Calculated properties

1. hydroxylated anatase TiO2(001) at a terminal OH coverage of 4.7 nm⁻², Xe atom (bonded to 2 F) of intact adsorbed XeF2, θ = 0.78 nm⁻²: PBEsol ΔSCF on r2SCAN+rVV10 geometries (remark: not checked against measurements; the real surface's full reconstruction is left out; at best metastable, as a reacted form is lower; less sure, as electrons probably drifted into a level that the hole pulls down) E_B(Xe 3d5/2) − E_B(Xe 3d5/2 of Xe bonded to 2 F in gas-phase XeF2) -1.64 eV